DFT results

## Co2O (space group No. 162)
GGA-PBEsol results
D(E) averaged from about 0.2 eV below to about 0.2 eV above E_F: 1.028 states/eV per atom
spin polarisation near the Fermi level: -83.99 %
largest local magnetic moment (spin contribution): 1.960 μ_B

## Ta2NbW5 (space group Cmmm)
r²SCAN+SOC results
D(E) averaged from about 0.4 eV below to about 0.4 eV above E_F: 0.520 states/eV per atom

## rock-salt molybdenum monocarbide
RPA@r²SCAN results
relative energy E_rel vs. the WC-type polymorph: 290.9 meV atom⁻¹

## KScS2 (space group P63/mmc)
r²SCAN results
E_f: -2.04 eV atom⁻¹